First-principles data

Formula & Case & Functional & Remark & in-plane surface stress τ in the direction of the 5.18 Å cell vector (positive in tension) [N/m] & Surface stress ⊥ 5.18 Å cell edge (+ tensile, − compressive) [N/m] & Absolute off-diagonal component of the surface stress tensor, with one axis along the 5.18 Å cell edge [N/m] \\
\hline
isolated slab with 8 metal-atom layers built from bulk P21/c HfO$_2$ in the (101) orientation & surface loading of 2 H$_2$O for every 41 Å² of each face & r2SCAN+rVV10 & not checked against measurements & 0.64 & -0.58 & 0.01 \\